Simulation summary

r²SCAN predicts that a (100) slab of Sr3MgTa2O9 (P21/c) has a surface energy per unit area of 1.40 J/m^2.
r²SCAN+U predicts that the (100) surface of MnSnSi2O6 (C2/c) has a surface energy per unit area of 0.37 J/m^2.